We ran r2SCAN+rVV10 on the band of the O-H stretch of weakly hydrogen-bonded OH bonded to Si (one mode per cell) at the reacting site before the step O-MoCl4* + N2H4 → O-MoCl3(NHNH2)* + HCl (earlier: MoCl5 binds at O-H and loses Cl as HCl) on hydroxylated α-cristobalite SiO2(101) (single silanols, 4.9 OH/nm²) (simulation cell of 1.6 nm²) (remark: not checked against measurements) and found that its infrared intensity (per cell, field normal to the surface) is 150 km/mol.